r²SCAN gives the (010) Ta5Mo3 surface (space group C2/m) (8.0 Å slab) a calculated band gap of 0.00 eV. HSEsol predicts that the (100) surface of V2O3 (space group C2/m) (9.9 Å film) has a calculated band gap of 0.00 eV. When bulk V2O3 (phase not stated) is measured, the band gap is 0.6 eV (approximate, insulating phase below about 150 K). HSE06 gives the (110) Ti2Fe surface (space group I4/mmm) (12.5 Å slab) a calculated band gap of 0.00 eV. HSE06 predicts that Ag3Te (space group I4/mmm) has a calculated band gap of 0.00 eV. GGA-PBEsol gives the (100) ordered Si0.5Ge0.25Sn0.25 surface (space group P2/m) (13.3-Å-thick slab passivated with hydrogen) a calculated band gap of 0.00 eV. GGA-PBEsol gives the (110) surface of Cr2Al3 (space group P4132) (9.1 Å film) a calculated band gap of 0.00 eV. HSE06 gives the (001) Rb2CdCl2Br2 surface (space group I4/mmm) (8.4 Å slab) a calculated band gap of 4.14 eV. HSE06 gives the (110) CuBi3O6 surface (space group P2/m) (12.6 Å slab) a calculated band gap of 1.47 eV. HSE06 gives the (10-10) Mg3La3AuIn2 surface (space group P-62m) (19.9 Å slab) a calculated band gap of 0.00 eV. HSE06 gives the (100) Ga5NAs4 surface (space group Imm2) (7.7 Å slab) a calculated band gap of 2.03 eV. HSE06 predicts that BaZn2Bi2 (space group P-3m1) has a calculated band gap of 0.00 eV. HISS gives Zr3ZnIn2 (space group P4/mmm) a calculated band gap of 0.00 eV. HSE06 gives the (010) LiMgCl2Br surface (space group P2_1/m) (11.3 Å slab) a calculated band gap of 5.93 eV. HSE06 gives the (110) TaNi2Al3 surface (space group P4/mmm) (4.0 Å slab) a calculated band gap of 0.00 eV. GGA-PBEsol predicts that MnPt4Fe2Co3 (space group P2/m) has a calculated band gap of 0.00 eV. HSE06 predicts that the (010) CdS surface (space group Pmmn) (12.7 Å slab) has a calculated band gap of 2.48 eV. Measurements on bulk CdS (hexagonal, P63mc) find a band gap of 2.53 eV.